Calculated properties

Q: What does r2SCAN ΔSCF on HSE06 geometries give for a Si atom (bonded to 1 O at 1.64 Å, 1 N at 1.74 Å and 2 Si at 2.34 to 2.36 Å; bonded to the added O; 1.2 Å into the Si from the interface) at a regular Si-Si bond with added O (charge 0; 1.1 Å into the Si from the interface) in a stack of SiO₂/Si(001) structure after nitridation (remark: atoms' shifts narrowly missed their lab check; one small model of the interface; the frozen core made Si's shifts 12% too large in test molecules)?
A: The ΔE_B(Si 2p) relative to the same atom in the defect-free system is 0.65 eV.

Q: What does r2SCAN ΔSCF on HSE06 geometries give for a Si atom (bonded to 1 H at 1.46 Å, 2 O at 1.61 to 1.66 Å and 1 N at 1.73 Å; bonded to the added H; 1.8 Å into the amorphous SiO2 from the interface at the Si face (0001) of 4H-SiC) at an O vacancy with added 2 H (charge +2; 1.3 Å into the amorphous SiO2 from the interface at the Si face (0001) of 4H-SiC) in a stack of nitrided SiO₂ on the 4H-SiC{0001} faces (remark: atoms' shifts narrowly missed their lab check; one small model of the interface; the frozen core made Si's shifts 12% too large in test molecules)?
A: The ΔE_B(Si 2p) relative to the same atom in the defect-free system is 0.03 eV.

Q: What does PBEsol ΔSCF on HSE06 geometries give for a Si atom (bonded to 1 O at 1.65 Å, 2 N at 1.72 to 1.73 Å and 1 Si at 2.30 Å; 1.4 Å from the defect's centre; 1.2 Å into the amorphous Si3N4 from the interface) at an O vacancy (charge 0; 0.2 Å into the amorphous SiO2 from the interface) in a stack of SiO₂/Si₃N₄ interface (remark: atoms' shifts narrowly missed their lab check; one small model of the interface; the frozen core made Si's shifts 12% too large in test molecules)?
A: The ΔBE(Si 2p) vs. the interior mean of defect-free amorphous Si₃N₄ is -0.32 eV, the Si 2p initial-state shift with respect to the average binding energy in the interior of the amorphous Si₃N₄ without the defect is -0.39 eV and the core-hole screening part of the silicon 2p XPS peak shift from the mean position inside the defect-free amorphous Si₃N₄ layer is 0.07 eV.